Computed values

Formula  Symmetry  Functional  Remark  Result
K2PdI4  I4/mmm, No. 139  r²SCAN+rVV10  -  atomic volume 40.5 Å³ per atom
Ni3MnCr2(PO4)6  R3, No. 146  HSE06  -  theoretical bandgap 0.25 eV
HfNi3P2  C2/m, No. 12  r2SCAN  -  occupation n_5d per Hf atom 3.3; occupied Hf 5d band center relative to the Fermi level -3.64 eV; occupation n_3d per Ni atom 8.8; occupied Ni 3d band center relative to the Fermi level -2.73 eV; occupation n_3p per P atom 3.8; occupied P 3p band center relative to the Fermi level -5.74 eV
Ga3AsS3  Cm, No. 8  r2SCAN  -  theoretical bandgap 1.22 eV
KLiHg2F8  P-1  r2SCAN  -  total magnetic moment per atom 0.00 μB per atom
YRh  Cmcm, No. 63  r2SCAN  -  ε2^inter(3 eV) 14; ε2^inter(5 eV) 5.6
LiBa2CuP2  P-6m2, No. 187  r²SCAN shifted to the HSE06 gap  -  theoretical absorption onset relative to the band gap 0.67 eV; direct absorption onset at α = 10 μm⁻¹ 2.02 eV; α at 589 nm (direct transitions only) 14 per μm; ideal solar cell efficiency for a 0.5 μm thick absorber with direct absorption only 15.4 %
La8Pd4O21  P6_3cm, No. 185  r2SCAN  -  La 5d projected DOS at the Fermi level (states/eV per La atom) 0.060; La 4f projected DOS at the Fermi level (states/eV per La atom) 0.038; Pd 4d projected DOS at the Fermi level (states/eV per Pd atom) 1.18; O 2p projected DOS at the Fermi level (states/eV per O atom) 0.61
YAgSe2  P-42_1m, No. 113  r²SCAN shifted to the HSE06 gap  -  static index of refraction (electronic only) 2.73; optical dielectric constant 7.44; RI at 589 nm 3.04; birefringence Δn at long wavelengths 0.084; birefringence at 589 nm 0.059; direct absorption onset at α = 1 μm⁻¹ 2.36 eV
YCuTe2  P3m1, No. 156  r²SCAN+rVV10  -  bulk elastic modulus 57 GPa
Ag5MgS4  Immm  r2SCAN  elastically unstable  C44 24.1 GPa; C55 12.5 GPa; C66 -19.9 GPa
TiCo6Si6  P6/mmm, No. 191  r2SCAN  -  wavelength of the dip in reflectivity 490 nm; reflectance at the local minimum of the reflection spectrum 40 %
TiMnPd2  I4/mmm, No. 139  r2SCAN  -  Ti 3d projected DOS at the Fermi level (states/eV per Ti atom) 0.83; Mn 3d projected DOS at the Fermi level (states/eV per Mn atom) 0.33; Pd 4d projected DOS at the Fermi level (states/eV per Pd atom) 0.14
SrCaPtAg  Amm2  r2SCAN  -  average Sr Bader charge 1.32 e; average Ca Bader charge 1.38 e; average Pt Bader charge -1.67 e; average Ag Bader charge -1.03 e
C14H18F2N6O6  P-1, No. 2  r²SCAN+rVV10  -  C45 -10.2 GPa; C46 -5.2 GPa; C56 5.2 GPa
Na(ClO2)F2  Cmcm, No. 63  r2SCAN  -  electron effective mass 3.50 m_0
Ba3Sn2VO9  C2/m, No. 12  r²SCAN+U  -  electron effective mass 5.80 m_0
LaRh2Ga5  Immm, No. 71  r2SCAN  -  Rh–Ga nearest-neighbor distance 2.36 Å; La–Ga nearest-neighbor distance 3.35 Å
SrCo2SbN  Cmcm  r2SCAN  -  absolute value of the spin moment μS at the Co site (SOC included) 1.33 Bohr magnetons
SrBeAsH  P3m1, No. 156  r2SCAN  -  main component Vzz of the EFG tensor at H 0.58 ×10²¹ V/m²; quadrupole asymmetry parameter for hydrogen 0.00; magnitude of the H quadrupole coupling constant 0.040 MHz; highest nuclear quadrupole resonance frequency of hydrogen 0.030 MHz
ThPd2Ge2  I4/mmm  r2SCAN  -  Drude plasma frequency 5.06 eV; √⟨v_F²⟩ 6.69 ×10⁵ m/s; figure of merit ρ0λ 13.0 ×10⁻¹⁶ Ω m²; minimum plasma frequency 4.37 eV; max. plasma freq. 6.22 eV; resistivity–mean free path product along the best axis 9.04 ×10⁻¹⁶ Ω m²
NiAs-type CoAs  -  r2SCAN  -  magnitude of the As quadrupole coupling constant 46.9 MHz; highest nuclear quadrupole resonance frequency of arsenic 23.5 MHz
Ta4SiP  P4/mcc, No. 124  r2SCAN  -  main component Vzz of the EFG tensor at Ta -13.4 ×10²¹ V/m²; quadrupole asymmetry parameter for tantalum 0.73; magnitude of the Ta quadrupole coupling constant 1024 MHz; highest nuclear quadrupole resonance frequency of tantalum 207 MHz; main component Vzz of the EFG tensor at Si 4.16 ×10²¹ V/m²; quadrupole asymmetry parameter for silicon 0.00
Cs2TcBr5F  I4mm, No. 107  r²SCAN+rVV10  -  magnitude of the Tc quadrupole coupling constant 17.8 MHz; highest nuclear quadrupole resonance frequency of technetium 2.96 MHz; main component Vzz of the EFG tensor at F 11.3 ×10²¹ V/m²; quadrupole asymmetry parameter for fluorine 0.00